{"formula": "hexagonal Be5Sc", "sg": "No. 191", "case": "neutral vacancy on the beryllium sublattice (V_Be) (6-fold site), 36-site supercell, μ_Sc at the Sc-rich limit", "xc": "SevenNet-0 (machine-learned potential)", "formation energy [eV]": 0.87}